BaZn3Al3 (P21/m)
functional: r2SCAN
width of the photon-energy range with hyperbolic dispersion: 0.00 eV
average imaginary part of the interband relative permittivity (800–2500 nm): 53

orthorhombic SnBi3 (Pmm2)
functional: r2SCAN+rVV10
worst-axis ρ0λ: 24.3 ×10⁻¹⁶ Ω m²

ScZr4Rh (C2/m)
functional: r2SCAN
N_3d(EF) of Sc in states/(eV·Sc atom): 0.46
N_4d(EF) of Zr in states/(eV·Zr atom): 0.74
N_4d(EF) of Rh in states/(eV·Rh atom): 0.25

tetragonal La2Pt5B (I4mm)
functional: r2SCAN
average partial charge on lanthanum by Bader partitioning: 1.68 e
average partial charge on platinum by Bader partitioning: -0.75 e
average partial charge on boron by Bader partitioning: 0.37 e

cubic ordered CaIn0.5Al0.5 (Fm-3m)
functional: r2SCAN
nearest-neighbour bond length d(Ca–Al): 3.27 Å
nearest-neighbour bond length d(Ca–In): 3.27 Å

orthorhombic Nb6Mo5Ru (Immm)
functional: r2SCAN
incompressibility: 229 GPa

monoclinic MgGa4O7 (C2/c)
functional: r2SCAN
average partial charge on magnesium by Bader partitioning: 1.77 e
average partial charge on gallium by Bader partitioning: 1.95 e
average partial charge on oxygen by Bader partitioning: -1.37 e

triclinic C17H11NdO11 (P-1)
functional: r2SCAN+rVV10
hole mass mh at 9 degrees from [01−1]: 4.5 m0
hole mass mh at 21° off the b-axis: 17 m0
mh* (4° from a*): 39 m0

trigonal Rb3AcSb2O6 (P-3m1)
functional: r2SCAN
mean atoms-in-molecules (AIM) basin volume for Rb: 26.6 Å3
mean atoms-in-molecules (AIM) basin volume for Ac: 21.6 Å3
mean atoms-in-molecules (AIM) basin volume for Sb: 28.7 Å3
mean atoms-in-molecules (AIM) basin volume for O: 18.0 Å3

NiIr2Pd (R-3m)
functional: r2SCAN
electronic density of states at the Fermi level N(EF): 1.06 per eV per atom

Ag11Sb3 (Amm2)
functional: r2SCAN
Drude plasma frequency: 3.37 eV
rms band velocity at the Fermi level: 6.78 ×10⁵ m/s
ρλ: 32.0 ×10⁻¹⁶ Ω m²
ωp,min: 2.33 eV
maximum plasma energy ħω_p: 4.42 eV
ρ0λ along the best axis: 20.9 ×10⁻¹⁶ Ω m²

hexagonal ScPt2Ge (P6_3/mmc)
functional: r2SCAN
volume per atom: 17.0 Å^3/atom

monoclinic HgAsP (Cm)
functional: r2SCAN+rVV10
unscreened Drude plasma frequency ħω_p: 2.60 eV
minimum unscreened plasma energy over polarizations: 1.95 eV
lowest volume plasmon energy Ep: 15.29 eV
interband absorption onset energy: 0.69 eV
solar absorptance at zero transmittance: 60 %
visible light transmittance of a 10 nm film: 33 %

tetragonal TlHg6Se4Br5 (I4/m)
functional: r2SCAN+rVV10 shifted to the HSE06 gap
photon energy at which the direct absorption coefficient reaches 1 μm⁻¹: 3.12 eV
computed onset–gap separation (E_onset − E_gap): 0.51 eV
photon energy at which the direct absorption coefficient reaches 10 μm⁻¹: 3.40 eV
α_direct at λ = 589 nm: 0.00 per μm
limiting efficiency of a 0.5-micrometre-thick solar cell based on the direct absorption spectrum: 3.3 %

rhombohedral RbZnP3O9 (R32)
functional: r2SCAN
4p orbital population per Rb atom (occupied states): 6.0
rubidium 4p band centre (filled states only, valence band top at zero): -8.16 eV
3d orbital population per Zn atom (occupied states): 10
zinc 3d band centre (filled states only, valence band top at zero): -2.94 eV
3p orbital population per P atom (occupied states): 1.1
phosphorus 3p band centre (filled states only, valence band top at zero): -5.56 eV

trigonal Rb3ICl2 (P-3m1)
functional: r2SCAN+rVV10
E_f: -2.08 eV per atom

orthorhombic La2Al3Sn3 (Pmmm)
functional: r2SCAN
unscreened Drude plasma frequency ħω_p: 5.81 eV
minimum unscreened plasma energy over polarizations: 5.17 eV
lowest volume plasmon energy Ep: 13.47 eV
plasmonic FOM (−Re ε/Im ε) at 633 nm: 0.75
solar absorptance at zero transmittance: 27 %
visible light transmittance of a 10 nm film: 21 %

hexagonal Th5Bi3 (P6_3/mcm)
functional: r2SCAN+rVV10
electric field gradient (EFG) Vzz at bismuth nuclei: 11.3 ×10²¹ V/m²
Bi-site field-gradient asymmetry parameter: 0.99
magnitude of the Bi quadrupole coupling constant: 115 MHz
highest-frequency Bi NQR line: 17.6 MHz

tetragonal Li2AcInS4 (I-42m)
functional: r2SCAN
5s orbital population per In atom (occupied states): 0.9
indium 5s band centre (filled states only, valence band top at zero): -6.11 eV
5p orbital population per In atom (occupied states): 1.6
6d orbital population per Ac atom (occupied states): 1.7
5f orbital population per Ac atom (occupied states): 0.5
actinium 5f band centre (filled states only, valence band top at zero): -2.91 eV

rhombohedral Rb2Ba(CO3)2 (R-3m)
functional: r2SCAN
energy above the ground-state hull: 25 meV per atom
energy of cohesion: 5.37 eV per atom
density: 3.75 g/cm³

Ti5MoIr6 (Immm)
functional: r2SCAN
elastic constant C44: 125 GPa
elastic constant C55: 161 GPa
elastic constant C66: 109 GPa

orthorhombic Mg5Tl2 (Ibam)
functional: r2SCAN
shear modulus μ: 19.5 GPa
Young modulus: 50.9 GPa
ν: 0.30
density: 5.48 g/cm³
bulk modulus: 43.3 GPa
elastic anisotropy index Aᵁ: 0.41
measured: density 5.43 g/cm³ (Mg5Ga2 type, powder, X-ray density)

monoclinic La2IrAg (P2_1/m), 193Ir Mössbauer parameters
functional: r2SCAN
δIS (Ir, rel. to Ir metal): 2.77 mm/s

monoclinic K3ScSb2Se6 (C2/m)
functional: r2SCAN+rVV10 shifted to the HSE06 gap
RI (λ = 589 nm, ⊥ ab plane): 2.98
refractive index for 589 nm light polarised parallel to the a-axis: 4.28
index of refraction along b at a wavelength of 589 nm: 4.31

hexagonal Zr4InSnC2 (P-6m2)
functional: r2SCAN
lightness in the CIE L*a*b* color space: 75
CIELAB a*: -1
CIELAB b* (+ yellow, − blue): 3
metric chroma C*ab: 3

weberite-type La3TaO7 (Cmcm)
functional: r2SCAN
elastic constant C44: 63.6 GPa
elastic constant C55: 91.7 GPa
elastic constant C66: 69.0 GPa

MgZr3PdPt2In2 (Amm2)
functional: r2SCAN
Drude plasma frequency: 3.13 eV
rms band velocity at the Fermi level: 4.12 ×10⁵ m/s
ρλ: 23.3 ×10⁻¹⁶ Ω m²
ωp,min: 1.31 eV
maximum plasma energy ħω_p: 4.94 eV
ρ0λ along the best axis: 10.5 ×10⁻¹⁶ Ω m²

tetragonal Mg30ZnSnO32 (P4/mmm)
functional: r2SCAN
E_f: -2.82 eV per atom

monoclinic KYW2O8 (C2/c)
functional: r2SCAN
hole band mass in a direction inclined at 15° to [001]: 3.3 m0
mh* (15° from a*): 4.8 m0
hole effective mass along b: 30 m0

BaMgGe2 (Pnma)
functional: r2SCAN
Im ε_inter at ħω = 3 eV: 20
Im ε_inter at ħω = 5 eV: 6.6

triclinic V2OF5 (P1)
functional: r2SCAN+U
shear modulus μ: 42.6 GPa
Young modulus: 85.6 GPa
ν: 0.01
density: 3.53 g/cm³
bulk modulus: 22.6 GPa
elastic anisotropy index Aᵁ: 3.4

monoclinic AuSb2Se (C2/m)
functional: r2SCAN
width of the photon-energy range with hyperbolic dispersion: 0.00 eV
average imaginary part of the interband relative permittivity (800–2500 nm): 60